Q: What does r²SCAN+rVV10 give for a surface Ni atom (bonded to 6 Al and 4 Ni, and to Br of the adsorbate; 0.1 Å below the adsorbate-free surface's top heavy atom; one of 4 alike) beside reacted Br2 (split into 2 × Br (on Al and Ni)) on bare NiAl(110) (coverage 1.08 per nm²) (remark: other products may be lower)?
A: The minimum bond distance r_min(Ni–Al) is 2.41 Å, the largest bond length d(Ni–Al) is 2.55 Å, the Ni-Ni bond length (min) is 2.79 Å, the length of the longest nickel–nickel bond is 2.88 Å and the interatomic distance of the Ni-Br bond (substrate to adsorbate) is 2.57 Å.